First-principles data

With HSE06@PBE, we obtain for orthorhombic HfSi₃O₈ [Fmm2] (at 3 gigapascals) a theoretical band gap Eg of 6.55 eV.